DFT (r2SCAN) run on Lu2S (space group No. 164) finished: calculated band gap = 0.00 eV
DFT (r2SCAN) run on TaCuGa (space group No. 63) finished: magnetic moment = 0.00 μB per atom